Simulation summary

When a surface O atom (bonded to 3 Hf, and to Cl of the adsorbate; 2.6 Å below the adsorbate-free surface's top heavy atom) beside intact adsorbed ClF3 on amorphous HfO2 with a surface fluorine density of 6.7 nm⁻² (coverage 0.84 per nm²) is calculated with r²SCAN+rVV10 (remark: one small patch, and a learned potential made the glass; the surface is metastable, as it has a lower form; partly dissociated, with a bond stretched by over 18%; at best metastable, as a reacted form is lower), the smallest bonded O–Hf distance is 2.16 Å, the longest O–Hf bond length is 2.32 Å and the r(O_surf–Cl_ads) is 2.05 Å.